[PET-OMat-S (machine-learned potential)] orthorhombic Pd3PtLa4 [Pmm2]: incompressibility = 67 GPa
[GGA-PBEsol] LaYGeSe [R3m]: incompressibility = 68 GPa
[HSE] orthorhombic In2NiY [Cmcm]: incompressibility = 87 GPa
[GGA-PBEsol] orthorhombic Pt2Hf3Sc [Pmc21]: incompressibility = 141 GPa
[PET-MAD-S 1.6 (machine-learned potential)] BaIn2P2 [C2/m]: incompressibility = 52 GPa
[vdW-DF3-opt2] AlInN2 [P4/mmm]: incompressibility = 203 GPa
[r²SCAN] Hf3ZrSi8 [Cm]: incompressibility = 133 GPa
[PET-OMat-S (machine-learned potential)] orthorhombic Al4Co2Ru3Ta [Amm2]: incompressibility = 196 GPa
[SevenNet-l3i5 (machine-learned potential)] tetragonal Ga2Rh3V [P4/mmm]: incompressibility = 198 GPa
[GGA-PBEsol] CaScSe2 [P4/nmm]: incompressibility = 67 GPa
[MACE-MPA-0 (machine-learned potential)] monoclinic Co16NbTi [C2/m]: incompressibility = 189 GPa
[r²SCAN] CdHg5Te6 [P31m]: incompressibility = 40 GPa
[MACE-MPA-0 (machine-learned potential)] SnGe2Si2 [C2/m]: incompressibility = 67 GPa
[GGA-PBEsol] Co2PtTe6 [P-31m]: incompressibility = 65 GPa
[SevenNet-l3i5+D3(BJ) (machine-learned potential)] triclinic SnGe3Se4S4 [P1]: incompressibility = 18 GPa
[MACE-MPA-0+D3(BJ) (machine-learned potential)] monoclinic InSeS [Cm]: incompressibility = 30 GPa
[PET-OMAD-S (machine-learned potential)] Hf2ZrZnP [Cmc21]: incompressibility = 116 GPa
[r²SCAN] orthorhombic Zn2AuPdSr2 [Pmc21]: incompressibility = 57 GPa
[GGA-PBEsol] rhombohedral CsClF6 [R-3m]: incompressibility = 11 GPa
[MACE-MPA-0 (machine-learned potential)] Ta2Ru3Rh3 [Pm]: incompressibility = 301 GPa
[PET-OMat-S (machine-learned potential)] tetragonal Fe2PdNi5 [I4/mmm]: incompressibility = 164 GPa
[PET-OMat-S (machine-learned potential)] triclinic Sn2AuPdNi8 [P-1]: incompressibility = 165 GPa
[MACE-MPA-0 (machine-learned potential)] tetragonal La2AsTe [P4/mmm]: incompressibility = 60 GPa
[PET-OMat-S (machine-learned potential)] hexagonal Mn3LaGe2 [P63/mmc]: incompressibility = 89 GPa
[MACE-MPA-0 (machine-learned potential)] MgPd4Zn3 [P4/mmm]: incompressibility = 114 GPa
[PET-OMAD-S+D3(BJ) (machine-learned potential)] trigonal Al2Si2P3Br3 [P31m]: incompressibility = 27 GPa
[r²SCAN] hexagonal Mn3Nb2Si [P63/mmc]: incompressibility = 168 GPa
[PET-OMat-S (machine-learned potential)] tetragonal Co2ZrY [P4/mmm]: incompressibility = 105 GPa
[GGA-PBEsol] orthorhombic Ni2Cu2RhTa [Imm2]: incompressibility = 240 GPa
[GGA-PBEsol] tetragonal AlAg4 [I4/m]: incompressibility = 118 GPa
[PET-OMAD-S (machine-learned potential)] tetragonal BiSc3Te2 [I4/mmm]: incompressibility = 71 GPa
[LDA] Mg3Au2In [P4/mmm]: incompressibility = 75 GPa